ordered Ge0.75Si0.25Te (space group No. 31) was studied in r2SCAN+rVV10, where its calculated band gap equals 0.24 eV.
Zr2CoCuGe2 (space group Pmc21) was studied in r²SCAN, where its bulk modulus equals 146 GPa.
Within HSE06, perovskite sodium antimonate (space group No. 62) is found to have a calculated band gap of 3.12 eV. In the lab, NaSbO3 (ilmenite, R-3) shows a band gap of 3.6 eV.
Hg1 In4 Se1 Te2 (space group No. 8) was studied in r2SCAN+rVV10, where its density equals 6.14 g/cm³, its energy above competing phases equals 118 meV/atom and its cohesive energy equals 2.65 eV/atom.
Within r²SCAN, Ca1 Cd1 P2 Sr1 (space group No. 36) is found to have an energy of formation of -1.12 eV per atom.
Within r²SCAN, the Zn interstitial in ordered TiGe1.5Si0.5 (space group No. 51) is found to have a binding energy of one added Zn atom of -3.48 eV, a voltage for one added Zn atom of -1.74 V, a volume that one added Zn atom takes up of 21.3 Å³ and a change of the cell's net moment with one Zn atom added of 0.00 μB.
an O4 Ru1 Ta1(1 0 0) slab (space group No. 109) was studied in r²SCAN, where its surface energy equals 1.19 J/m².
Within r2SCANh, InGa28Al3O48 (space group P1) is found to have a volume of 10.4 Å³ per atom.
a Hf1 In31 S32 Te16(2 0 -1) slab (space group No. 1) was studied in r2SCAN+rVV10 (remark: may be polar), where its surface energy equals 0.52 J/m².
Within r²SCAN, Ag1 Al1 Zn2 (space group No. 25) is found to have a net moment of 0.00 μB per atom.
O12 P4 Ti1 (space group No. 60) was studied in HSE06, where its calculated least direct gap equals 4.63 eV.
Within r²SCAN, a Cu3 In3 O8(2 0 1) slab (space group No. 12) (remark: perhaps lowered by a distortion) is found to have a surface energy of 1.14 J/m².
B144 Mg15 N16 Sn1 (space group No. 160) (gap: HSE06, wavelength: 589, thickness: 500) was studied in an independent-particle absorption spectrum (r2SCAN, shifted to HSE06's gap), where its calculated height of the onset of absorption above the band gap equals 0.42 eV, its refractive index at 589 nm equals 2.90 and its birefringence at 589 nm equals 0.014.
Within r²SCAN, Fe4 Pt1 (space group No. 87) is found to have a net moment of 2.39 μB per atom.
Within r²SCAN, a Ca23 Mg1 O32 Ti4(1 1 0) slab (space group No. 65) is found to have a surface energy of 0.73 J/m².
Within r²SCAN, a dilute Co solute in B3 Ru7 (space group No. 186) is found to have a heat of solution of Co of 0.08 eV, a heat of solution of Co at saturation of 0.08 eV and a change of volume by one atom of Co of -2.5 Å³.
The (001) surface of SrLaPt (space group Pmmn) was studied in r2SCAN+rVV10, where its surface energy equals 0.35 J/m².
The (001) surface of Cu3Nb2O8 (space group P-1) was studied in r2SCAN+rVV10, where its ionization potential equals 6.94 eV.
The (0001) surface of Ni2ZrGe (space group P63/mmc) was studied in RPBE, where its adsorption energy of H by RPBE equals -0.79 eV, its adsorption energy of S by RPBE equals -3.64 eV and its adsorption energy of H less that of S by RPBE equals 2.85 eV.
NaTa3N5 (space group Cmcm) (compare: mixture) was studied in BEEF-vdW against the same mixture relaxed again, where its energy in BEEF-vdW above the mixture of its competing phases equals 45 meV per atom.
Within r²SCAN, the (100) surface of V6IrSi (space group F4132) is found to have a work function of 4.20 eV.
Ba2 Cd1 O3 (space group No. 15) was studied in r2SCAN for the defects, against the other code's G0W0 band edges, where its p-type doping limit above G0W0's valence-band top equals 0.94 eV and its n-type doping limit below G0W0's conduction-band bottom equals 0.41 eV.
Rb3 Sn4 (space group No. 71) was studied in r²SCAN, where its volume equals 42.9 Å³ per atom.
Within the study of a defect (r2SCAN+rVV10, against HSE06's band edges), the Fe interstitial in Cl9 N1 W2 (space group No. 14) is found to have a defect's formation energy in mid-gap, under the growth that favours it of -0.12 eV and an interstitial's formation energy in mid-gap, from its element of -1.90 eV.
Interstitial He in Hf2V2C3 (space group C2/m) was studied in r²SCAN, where its binding energy of one added He atom equals -2.77 eV, its volume that one added He atom takes up equals 4.8 Å³ and its change of the cell's net moment with one He atom added equals 0.00 μB.
ordered Cd0.8Zn0.2S (space group No. 160) was studied in r2SCAN+rVV10, where its energy of formation equals -0.80 eV per atom.
Within r²SCAN, HfTi2P (space group P42/n) is found to have an energy of formation of -0.87 eV per atom.
Fe1 P27 Zr26 (space group No. 225) was studied in PBEsol, where its largest atomic moment equals 2.74 μB, its magnetisation equals 0.04 T, its size of the spin polarisation at Fermi level equals 8 % and its lead of parallel spins over the best other order equals 18 meV per magnetic atom.
B1 C1 V2 (space group No. 63) was studied in r²SCAN, where its net moment equals 0.00 μB per atom.
Within r2SCAN+rVV10, Ag(C6H6)(ClO4) (space group No. 63) is found to have an energy of formation of -0.06 eV per atom.
Within HSE06, ordered BiTe0.5S2.5 (space group No. 55) is found to have a calculated band gap of 0.28 eV.
an As2 Be1 Ge1(1 0 1) slab (space group No. 122) was studied in r2SCAN+rVV10, where its surface energy equals 1.12 J/m².